Simulation summary

NbTiZrOx glass (Nb:Ti:Zr = 35:35:30) / r²SCAN+rVV10 (remark: a learned potential made the glass) / density 4.57 g cm⁻³
titanium tellurium oxide glass (Ti0.22Te0.78O2) / r²SCAN+rVV10 (remark: a learned potential made the glass) / density 5.29 g cm⁻³
SnMgWOx glass (Sn:Mg:W = 72:15:13) / r²SCAN+rVV10 (remark: a learned potential made the glass) / density 6.226 g cm⁻³ / Young's modulus 107.398 GPa / average cation coordination 5.605 / avg. bond length 2.031 Å / per-atom formation energy -1.946 eV per atom
non-crystalline Ti–Nb–Zr–Si (49 at.% Ti, 29 at.% Nb, 9 at.% Zr and 13 at.% Si) / r2SCAN (remark: a learned potential made the glass) / density 5.877 g cm⁻³ / average coordination number 12.237 / avg. bond length 2.933 Å / per-atom formation energy -0.108 eV per atom
amorphous Si74Y21Ti5 oxide / a learned potential / density 2.832 g cm⁻³ / atomic number density 68.426 atoms/nm³ / mean coordination of the cations 4.494
amorphous Si73Y11Al10Mg6 oxynitride with 20% N / r²SCAN+rVV10 (remark: a learned potential made the glass) / density 3.02 g cm⁻³
non-crystalline Co–Fe–P (39 at.% Co, 39 at.% Fe and 22 at.% P) / r2SCAN (remark: a learned potential made the glass) / density 7.532 g cm⁻³ / average coordination number 12.025 / avg. bond length 2.516 Å / per-atom formation energy -0.149 eV per atom
Si-O-N glass (N/(N+O) = 0.87) / r²SCAN+rVV10 (remark: a learned potential made the glass) / density 3.01 g cm⁻³